* interstitial H near the Si(001)/Si4O5N2 interface, 2.4 Å into the Si from interface 1, bonded to 2 Si at charge +1, bonded to 1 Si at charge -1: TASK (remark: one site in one model; a metastable level in HSE06; its depth differs with its charge; the same calculation in HSE06 missed its lab check) transition level above valence band of Si (+1/0) 0.82 eV, transition level above valence band of Si (0/-1) 0.43 eV
* reaction Rh(acac)(CO)2* → Rh(acac)(CO)* + CO* on Rh(111) precovered with 10.2 O per nm², 1.57 nm² cell, acac: acetylacetonate: harmonic transition-state theory on r2SCAN+rVV10//rev-vdW-DF2 (remark: the same calculation in rev-vdW-DF2 missed its lab check on clean surfaces' barriers; any barrier to entering the layer is left out; DFT didn't follow the whole path; the slab's lower magnetic state isn't used; may be too fast, as any rise to the separated fragments isn't counted) log10 of the reaction probability per collision from the gas (300 °C, if the layer doesn't block it) 0.0
* (Y, Nb) co-doped SrHfO3 perovskite (1 Y and 1 Nb on Hf sites per 8 f.u.), lowest arrangement found, stress-free, space group P-1, pseudocubic axes a ≤ b ≤ c: GGA-PBEsol (remark: the same calculation in r2SCAN+rVV10 missed its lab check) soft-mode frequency along a 76 cm-1, soft-mode frequency along b 80 cm-1, soft-mode frequency along c 138 cm-1, soft-mode share of the ionic permittivity along a 0.10, soft-mode share of the ionic permittivity along b 0.22, soft-mode share of the ionic permittivity along c 0.15
* Sc5Pd4Si6 (Immm), r2SCAN structure, axes a < b < c: r2SCAN + SOC mean Fermi velocity 3.61 ×10⁵ m/s
* HCl adsorbed on bare α-quartz SiO2(0001), closed by siloxane bridges, coverage 0.70 per nm², intact: ωB97M-V//r2SCAN+rVV10 (remark: not checked against measurements) adsorption energy (negative if bound) -0.21 eV
* reaction N2H4* → 2 NH2* on Mo(110) precovered with 1.7 PhEt per nm², 1.75 nm² cell, PhEt: ethylbenzene: optB88-vdW//rev-vdW-DF2 (remark: the same calculation in rev-vdW-DF2 missed its lab check on clean surfaces' barriers; the search may have missed a lower arrangement of the layer; any barrier to entering the layer is left out) energy of the transition state relative to the gas-phase reactant -1.03 eV
* N DB (two Si backbonds) + H near the Si3N4/Si(001) interface, 3.4 Å into the amorphous Si3N4 from interface 1: HSE (remark: one site in one model; a lower structure may be missing; not checked against measurements) binding energy (positive if bound) relative to interstitial H 4.3 Å into the amorphous Si3N4 (Fermi level at the VBM of Si) 1.34 eV, binding energy (positive if bound) relative to interstitial H 4.3 Å into the amorphous Si3N4 (Fermi level at mid-gap of Si) 1.34 eV, binding energy (positive if bound) relative to interstitial H 4.3 Å into the amorphous Si3N4 (Fermi level at the CBM of Si) 1.34 eV
* aqueous cleavage of the Si-O bond of Si(OSi(OH)3)2F-OSi(OH)3 (a cluster model of SiO2) by water, 3 further explicit waters, in pure water, associative path: ωB97M-V/SMD//B3LYP-D4 (remark: this method missed its lab check) electronic energy of the reactant complex relative to the separated reactants -66.0 kJ/mol, electronic energy of the first transition state relative to the separated reactants (Si-O forms) -15.0 kJ/mol, electronic energy of the first intermediate relative to the separated reactants (adduct) -19.6 kJ/mol, electronic energy of the second transition state relative to the separated reactants (H transfer) -4.9 kJ/mol, electronic energy of the second intermediate relative to the separated reactants (adduct) -14.7 kJ/mol, electronic energy of the third transition state relative to the separated reactants (H transfer) -6.6 kJ/mol
* H-covered In0.5Ga0.5P(001)-2×2, band of the P-H stretch of PH bonded to Ga, In and P (one mode per cell) at the reacting site before the step PH3(g) + H* → PH2* + H2(g) (at a surface P atom; with one H on each dimer), 1.3 nm² cell: rev-vdW-DF2 harmonic wavenumber 2306 cm-1
* a shorted capacitor of tetragonal (P4mm) BaTiO3 (001) between RuO2-ended SrRuO3(001) electrodes, 17 cation planes thick, ending in BaO, cubic perovskite SrRuO3 strained to fit the film, abrupt single-domain model, with Pb in place of all the outermost cations at its top interface, polarized toward the top interface: r2SCAN+rVV10 (remark: not checked against measurements; sensitive to spin; sensitive to spin in the reference capacitor) shift of the top interface's electron barrier from the stoichiometric interface's 0.04 eV
* amorphous InGaZnO4, O atom (neighbours Ga at 1.89 Å (which has 4 O), Ga at 2.08 Å (5 O), In at 2.27 Å (6 O), In at 2.31 Å (4 O); 2.75 Å from the defect) at an O vacancy holding one H (charge 0; as H on metal; the missing O was bonded to 1 In, 1 Ga and 1 Zn; nearest metals Ga at 1.8 Å, Zn at 2.1 Å, In at 2.5 Å, Zn at 2.7 Å and Zn at 3.2 Å): r²SCAN (remark: not checked against measurements; a learned potential made the glass; it may ionize in a larger cell; this form is never the stable one in HSE06) isotropic ¹⁷O hyperfine coupling -81.0 MHz, principal ¹⁷O hyperfine value (smallest in size) -72.0 MHz, principal ¹⁷O hyperfine value (middle in size) -72.0 MHz, principal ¹⁷O hyperfine value (largest in size) -99.0 MHz
* As_2O≡Ga• centre near the interface of Al2O3 on cation-terminated In0.5Ga0.5As(001), 0.5 Å into the In0.5Ga0.5As from interface 2, the lower cation-terminated (001) face of In0.5Ga0.5As against Al2O3, total charge 0, reaction: Ga-H + H2O → Ga-OH + H2: HSE (remark: one path at one site in one model; an end point may not be fully relaxed; not checked against measurements) energy of the initial state relative to the neutral passivated site alone and H2O in the gas -0.27 eV
* 4H-SiC (P63mc), F on C's site next to N on C's site, 4H polytype, charge -1, spin 1/2, on the hexagonal site of C and the quasi-cubic site of C, about C1 symmetry, nucleus: N with 3 Si at 1.73 to 1.80 Å, part of the defect, 3.96 Å from the atom with the most spin: PBEsol on HSE06 geometries isotropic ¹⁴N hyperfine coupling a -0.07 MHz, axial ¹⁴N hyperfine coupling b (A∥ = a + 2b) 0.10 MHz, quadrupole coupling eQVzz/h of ¹⁴N -2.84 MHz, net spin on the atom (in its Voronoi cell) 0.001 electrons
* CH3CH(CH2)OH* dissociation to CH3C(CH2)OH* + H* at the (0001) surface of ruthenium: harmonic transition-state theory on r2SCAN+rVV10//rev-vdW-DF2 (remark: the same calculation in rev-vdW-DF2 missed its lab check on barriers) log10 of the forward rate constant in s⁻¹ (200 °C) 10.1, log10 of the forward rate constant in s⁻¹ (300 °C) 10.6, log10 of the forward rate constant in s⁻¹ (400 °C) 10.9, log10 of the backward rate constant in s⁻¹ (300 °C, per site at unit coverages) 5.1
* one N atom replacing one O atom in amorphous In-Ga-Zn oxide (In:Ga:Zn atomic ratio 1:3:2), at an O site originally bonded to Ga at 1.85 Å, In at 2.09 Å, In at 2.09 Å: DD-PBE0 (remark: a learned potential made the glass; not checked against measurements, and a related check on crystals missed; one site in one model) transition level below conduction band (+1/-1) 1.16 eV, transition level above valence band (+1/-1) 2.92 eV
* Br in place of one Si atom in the top plane of the Si-terminated MnP-type RhSi(011) surface, axes b < a < c: r2SCAN+rVV10 on rescaled rev-vdW-DF2 geometries (remark: the same calculation in rev-vdW-DF2 missed its lab check on pure metals; reference state: a whole plane shifted sideways, so it may depend on the slab's size) segregation energy (from the like site 4.2 Å deep, negative if this site is favored) -3.14 eV
* SiH3N(CH3)2* → SiH2N(CH3)2* + H* on the Si-terminated NbSi2(10-12) surface: optB88-vdW//rev-vdW-DF2 (remark: not checked against measurements) reaction energy (each species adsorbed separately) -0.55 eV
* monoclinic HfO2 (P21/c), Sn on Hf's site next to interstitial N, charge -3, on the O site with 3 Hf at 2.04 to 2.14 Å: r²SCAN Bader charge of O (one atom 1.7 Å from the defect's centre) -1.28 e, Bader charge of Hf (one atom 1.9 Å from the defect's centre) 2.58 e, Bader charge of Hf (one atom 2.0 Å from the defect's centre) 2.57 e, Bader charge of O (one atom 2.3 Å from the defect's centre) -1.35 e, Bader charge of O (one atom 2.4 Å from the defect's centre) -1.30 e, Bader charge of O (one atom 2.7 Å from the defect's centre) -1.34 e
* wurtzite Al0.75Sc0.25N doped with 16.7% In on the cation sites, stress-free, one quasi-random Al28Sc12In8N48 cell, uniform polarization reversal through the layered hexagonal structure: r²SCAN (remark: the same calculation in r2SCAN+rVV10 missed its lab check; real films switch at far lower fields) intrinsic coercive field from the path's steepest slope (forward) 22.0 MV/cm, intrinsic coercive field from the path's steepest slope (backward) 22.4 MV/cm
* layered hexagonal phase of AlN with a scandium cation fraction of 33.3%, constrained to stay flat, clamped to the wurtzite phase's (0001) plane at +2% biaxial strain, one quasi-random Al32Sc16N48 cell: r2SCAN+rVV10 (remark: not checked against measurements) lattice constant a 3.327 Å, lattice constant c 4.396 Å
* amorphous Ga2O3, Ga atom (bonded to 4 O; 3.35 Å from the defect) at interstitial H (charge +1; as a hydroxyl; nearest metals Ga at 2.5 Å, Ga at 2.6 Å, Ga at 2.9 Å, Ga at 3.0 Å and Ga at 3.3 Å): LAK on r2SCAN geometries (remark: such values missed their lab check; a learned potential made the glass) quadrupole coupling C_Q of ⁷¹Ga -16.4 MHz
* gas-phase reaction GeCl4 + NH3 → GeCl3(NH2) + HCl: PBE0-D3(BJ) (remark: not checked against measurements; the barrier from the reactants' complex may be much higher) activation enthalpy at 298 K (one step, from separated reactants) 58.5 kJ/mol, activation entropy at 298 K and 1 bar (one step, from separated reactants) -141 J/(mol K)
* extra Ru atom in borosilicate glass with four B to 15 Si, charge +3, Fermi level at mid-gap, mean over cells' lowest sites: r²SCAN (remark: not checked against measurements; the glass is a bond-switching model) solution energy (against bulk Ru) 11.07 eV, solution energy (against a free Ru atom) 4.80 eV
* TeCl → Te + Cl (gas phase): PBE0-D3(BJ)//ωB97X-D3(BJ) (remark: not checked against measurements) bond dissociation energy at 0 K 2.72 eV